Simulation summary

formula & theory & remark & thermochemical threshold at 0 K [eV] \\
\hline
the gas-phase dissociative electron attachment e⁻ + As(O)H → AsO + H⁻ & ωB97M-V//ωB97X-D3(BJ) & not checked against measurements & 1.72 \\
gas-phase dissociative electron attachment e⁻ + AlMe(SiH3) → Al(SiH3)⁻ + CH3 & B2GP-PLYP-D3(BJ)//ωB97X-D3(BJ) & not checked against measurements & 1.43 \\
the gas-phase dissociative electron attachment e⁻ + AsMe2(iPr) → AsMe2 + iPr⁻ & CCSD(T)//ωB97X-D3(BJ) & not checked against measurements & 2.82 \\
the gas-phase ion-pair formation e⁻ + InCl(NH3) → In(NH3)⁺ + Cl⁻ + e⁻ & ωB97M-V//ωB97X-D3(BJ) & not checked against measurements & 5.91 \\
gas-phase ion-pair formation e⁻ + GeH3(OiPr) → GeH2(OiPr)⁺ + H⁻ + e⁻ & B2GP-PLYP-D3(BJ)//ωB97X-D3(BJ) & not checked against measurements & 9.93 \\
the gas-phase dissociative ionization e⁻ + BF2(OH) → BF(OH)⁺ + F + 2 e⁻ & ωB97M-V//ωB97X-D3(BJ) & not checked against measurements & 14.77 \\
InBr3⁻ + C2H4 channel of dissociative attachment to InBr3(C2H4) in the gas phase & ωB97M-V//ωB97X-D3(BJ) & not checked against measurements & -1.90 \\
the gas-phase dissociative ionization e⁻ + Mo(O)H2 → Mo(O)H + H⁺ + 2 e⁻ & CCSD(T)//ωB97X-D3(BJ) & not checked against measurements; some of this molecule's thresholds have a large triples correction & 16.57 \\